Simulation summary

* IrCu₃ [Pm3̄m]: PET-OMat-S (machine-learned potential) volume 13 Å³ per atom